Simulation summary

PET-OMAD-S (machine-learned potential) predicts that TiZr2Si2 in P4/mbm, no. 127 has a lowest zone-center optical phonon frequency (negative if imaginary) of 101.5 cm-1.
rVV10 gives C11H6ClO3P in P-1, no. 2 (at a pressure of 3 GPa) a lowest zone-center optical phonon frequency (negative if imaginary) of 52.87 cm-1.